DFT results

Formula & Symmetry & Method & Long-wavelength refractive index & ε$_∞$ & 589 nm refractive index & Long-wavelength birefringence & Birefringence at 589 nm & Abbe number (ν$_d$) \\
\hline
monoclinic SbPO$_4$ & P2$_1$/m, no. 11 & r²SCAN+rVV10 shifted to the HSE06 gap & 1.86 & 3.45 & 1.89 & 0.108 & 0.119 & 38 \\